With scalar-relativistic r²SCAN, we obtain for the N + V system (two neutral atoms in free space) (lowest state found, classical two-body scattering using the repulsive portion of V(R), COM collision energy) (remark: not checked against measurements) a cross section for momentum transfer at an energy of 100 eV of 1.90 Å², a cross section for momentum transfer at an energy of 300 eV of 1.14 Å², a cross section for momentum transfer at an energy of 1000 eV of 0.531 Å² and a cross section for momentum transfer at an energy of 3000 eV of 0.215 Å².